compound; case; functional; result
gaseous SiMe2(OEt); name: ethoxodimethylsilicon; ωB97M-V//ωB97X-D3(BJ); √⟨r²⟩ of the orbital emptied upon vertical ionization 1.7 Å
fourth intermediate in the aqueous cleavage of the Si-N bond of Si(NHSiH3)F2-NHSiH3 (a cluster model of silicon nitride) by HF with H3O⁺; "3 further explicit waters, etchant at 1 mol/L, its parts already together, associative path; at this point: adduct"; B3LYP-D4/C-PCM; "r(Si–N_leaving) 1.932 Å; Si-O bond length (entering group) 1.831 Å; ∠(new bond, bond to LG) 90 °"